Simulation summary

At the HSE06 level, the point defect Pb_{Al} in Al7BN8 in #8 (chemically ordered alloy, 4b site, 4 N neighbors, mean bond length 1.90 Å) shows a Pb–N nearest-neighbour bond length for charge -3 of 2.20 Å and a Δr(Pb) from the lattice site, q = -3 of 0.20 Å.